Crystal; Space group; System; Theory; Remark; Result; experiment
RhAsSe; P213; -; r²SCAN; -; "lattice parameter along the a axis 5.969 Å; density 8.021 g/cm3; average nearest-neighbor distance 2.442 Å"; RhAsSe (pyrite type, Pa-3): density = 8.16 g/cm³ (298 K, X-ray density)
PbBrI; R-3m; under an applied pressure of 3 GPa; HSE06+D3; -; "lattice parameter along the a axis 4.368 Å; unit-cell edge length c 37.71 Å; density 6.620 g/cm3; average nearest-neighbor distance 3.081 Å; minimum first-shell coordination distance d_min of I 3.165 Å; maximum first-shell I–neighbour separation r_max 3.165 Å"; -
Y3Zn2Ga; P4/mmm; -; r²SCAN; -; "lattice parameter along the a axis 3.558 Å; unit-cell edge length c 10.75 Å; density 5.703 g/cm3; average nearest-neighbor distance 3.080 Å"; -
Ca2SSe; P4/mmm; ε_biax = -0.75% in the (001) plane; r²SCAN; -; "lattice parameter along the a axis 4.090 Å; unit-cell edge length c 5.843 Å; density 3.248 g/cm3; average nearest-neighbor distance 2.892 Å; minimum first-shell coordination distance d_min of Ca 2.892 Å; maximum first-shell Ca–neighbour separation r_max 2.921 Å"; -
CdHgS2; R3m; -; HSE; -; "lattice parameter along the a axis 4.177 Å; unit-cell edge length c 40.87 Å; density 6.085 g/cm3; average nearest-neighbor distance 2.555 Å; minimum first-shell coordination distance d_min of Cd 2.550 Å; maximum first-shell Cd–neighbour separation r_max 2.553 Å"; -
AlBP2; Pmn21; -; r²SCAN; -; "lattice parameter along the a axis 3.470 Å; length of lattice vector b 6.316 Å; unit-cell edge length c 5.734 Å; density 2.636 g/cm3; average nearest-neighbor distance 2.075 Å; minimum first-shell coordination distance d_min of B 1.974 Å"; -
YRhC2; Amm2; +2% uniaxial deformation along [010]; r²SCAN; -; "lattice parameter along the a axis 3.513 Å; length of lattice vector b 4.759 Å; unit-cell edge length c 6.413 Å; density 6.686 g/cm3; average nearest-neighbor distance 1.876 Å; minimum first-shell coordination distance d_min of Rh 2.076 Å"; -
Hf2TiSe6; R-3; ε_biax = +3% in the (0001) plane; r²SCAN+D3(BJ); -; "lattice parameter along the a axis 6.579 Å; unit-cell edge length c 18.16 Å; density 6.429 g/cm3; average nearest-neighbor distance 2.620 Å; minimum first-shell coordination distance d_min of Ti 2.602 Å; maximum first-shell Ti–neighbour separation r_max 2.602 Å"; -
Zr2CoNi; P21/m; -; r²SCAN; -; "lattice parameter along the a axis 5.226 Å; length of lattice vector b 4.034 Å; unit-cell edge length c 6.488 Å; density 7.665 g/cm3; average nearest-neighbor distance 2.626 Å; lattice parameter β (conventional cell) 108.1 °"; -
ScBiSbInO6; R3; at 2 GPa; r²SCAN; -; "lattice parameter along the a axis 5.824 Å; unit-cell edge length c 14.60 Å; density 6.812 g/cm3; average nearest-neighbor distance 2.052 Å"; -
Ga4Al3P3Sb4; R3m; -; r²SCAN; -; "lattice parameter along the a axis 4.146 Å; unit-cell edge length c 71.23 Å; density 4.416 g/cm3; average nearest-neighbor distance 2.474 Å; minimum first-shell coordination distance d_min of Al 2.366 Å; maximum first-shell Al–neighbour separation r_max 2.671 Å"; -
RuRh; P-6m2; -; r²SCAN; -; "lattice parameter along the a axis 2.707 Å; unit-cell edge length c 4.303 Å; density 12.41 g/cm3; average nearest-neighbor distance 2.659 Å"; -
Sn2S3Se; C2/m; -; r²SCAN+D3(BJ); -; "lattice parameter along the a axis 16.15 Å; length of lattice vector b 3.703 Å; unit-cell edge length c 12.45 Å; density 4.721 g/cm3; average nearest-neighbor distance 2.581 Å; lattice parameter β (conventional cell) 128.8 °"; -
Nb7Au; P4/mmm; under an applied pressure of 8 GPa; r²SCAN; -; "lattice parameter along the a axis 6.429 Å; unit-cell edge length c 3.328 Å; density 10.23 g/cm3; average nearest-neighbor distance 2.797 Å; minimum first-shell coordination distance d_min of Au 2.857 Å; maximum first-shell Au–neighbour separation r_max 3.328 Å"; -
ZrTaSnS6; P3m1; -; r²SCAN+D3(BJ); -; "lattice parameter along the a axis 3.565 Å; unit-cell edge length c 17.67 Å; density 4.980 g/cm3; average nearest-neighbor distance 2.530 Å; minimum first-shell coordination distance d_min of Ta 2.505 Å; maximum first-shell Ta–neighbour separation r_max 2.506 Å"; -
Sn2PtS3Se3; Cm; ε_biax = +2% in the (001) plane; r²SCAN+rVV10; -; "lattice parameter along the a axis 19.50 Å; length of lattice vector b 3.777 Å; unit-cell edge length c 5.748 Å; density 6.007 g/cm3; average nearest-neighbor distance 2.539 Å; minimum first-shell coordination distance d_min of Sn 2.593 Å"; -
HfCr5Ga2; P-4m2; -; r²SCAN; -; "lattice parameter along the a axis 4.733 Å; unit-cell edge length c 4.702 Å; density 9.112 g/cm3; average nearest-neighbor distance 2.325 Å"; -
AuAgIn; F-43m; -; r²SCAN; -; "lattice parameter along the a axis 6.432 Å; density 10.47 g/cm3; average nearest-neighbor distance 2.785 Å"; -
cinnabar-type cadmium telluride; -; -; GGA-PBEsol; -; "lattice parameter along the a axis 4.535 Å; unit-cell edge length c 10.27 Å; density 6.539 g/cm3; average nearest-neighbor distance 2.838 Å"; CdTe (F-43m): density = 5.9 g/cm³ (298 K)
KCuCl2; R-3m; -1% biaxial strain in the (0001) plane; r²SCAN; -; "lattice parameter along the a axis 4.726 Å; unit-cell edge length c 21.66 Å; density 2.063 g/cm3; average nearest-neighbor distance 2.350 Å; minimum first-shell coordination distance d_min of Cu 2.092 Å; maximum first-shell Cu–neighbour separation r_max 2.092 Å"; -
TeSe2; C2; -2.25% biaxial strain in the (010) plane; r²SCAN+D3(BJ); doubtful: two programs disagree under rev-vdW-DF2; "lattice parameter along the a axis 7.465 Å; length of lattice vector b 4.374 Å; unit-cell edge length c 5.211 Å; average nearest-neighbor distance 2.483 Å; minimum first-shell coordination distance d_min of Se 2.430 Å; maximum first-shell Se–neighbour separation r_max 2.589 Å"; -
Ga3AlP4; R3m; -; GGA-PBEsol; -; "lattice parameter along the a axis 3.850 Å; unit-cell edge length c 37.72 Å; density 3.705 g/cm3; average nearest-neighbor distance 2.356 Å; minimum first-shell coordination distance d_min of Al 2.358 Å; maximum first-shell Al–neighbour separation r_max 2.364 Å"; -
TiNi2; Fd-3m; -; r²SCAN; -; "lattice parameter along the a axis 6.646 Å; density 7.479 g/cm3; average nearest-neighbor distance 2.485 Å; mean Ni–neighbor distance (6 nearest neighbors) 2.350 Å"; -
NbW4Mo; C2/m; -; r²SCAN; -; "lattice parameter along the a axis 9.547 Å; length of lattice vector b 4.508 Å; unit-cell edge length c 5.504 Å; density 15.84 g/cm3; average nearest-neighbor distance 2.747 Å; lattice parameter β (conventional cell) 125.1 °"; -